Computed values

| compound | case | method | remark | elastic stiffness C44 [GPa] | elastic stiffness C55 [GPa] | elastic stiffness C66 [GPa] |
|---|---|---|---|---|---|---|
| cation-codoped polar orthorhombic Hf0.5Zr0.5O2 containing Sr (6.25% of cation sites) and Nb (12.5% of cation sites) | no applied stress, random alloy modelled by one Hf13Zr13Nb4Sr2O64 SQS, single-domain, axis convention: 1 the longest axis, 3 parallel to P on the fluorite-referenced branch | r²SCAN+rVV10 | not checked against measurements | 79 | 73 | 107 |
| cation-codoped polar orthorhombic HfO2 containing Y (6.25% of cation sites) and V (6.25% of cation sites) | no applied stress, random alloy modelled by one Hf28Y2V2O64 SQS, single-domain, axis convention: 1 the longest axis, 3 parallel to P on the fluorite-referenced branch | HSE06 | not checked against measurements | 72 | 47 | 86 |